Computed values

triclinic Sc2BiSb5S12 [P1]
functional: HSE06
remark: doubtful: it includes the strain energy of another functional's geometry
energy of mixing from ScBi3S6 and ScSb3S6 in the R-3 structure: 1.056 meV/atom